* K2SnCl4I2 (I4/mmm): DFT-PBEsol (remark: without LO-TO splitting) highest optical phonon frequency at Γ 286 cm^-1
* HfZrCo2Pt2Zn2 (P-4m2): SevenNet-l3i5 (machine-learned potential) (remark: without LO-TO splitting) highest optical phonon frequency at Γ 176 cm^-1